{"formula": "[Ce(H3SiO4)(OH)(H2O)6]⁺(aq)", "case": "square antiprismatic, doublet, ligand bound by 1 O, protonated at O ×3; ligand, in any protonation state: silicate", "xc": "ωB97M-V/SMD//B3LYP-D4 with no outer waters", "Wiberg bond order from Ce to the ligand's O": 0.64, "Wiberg bond order from Ce to hydroxide": 0.57, "lowest Wiberg bond order from Ce to water": 0.23, "highest Wiberg bond order from Ce to water": 0.27}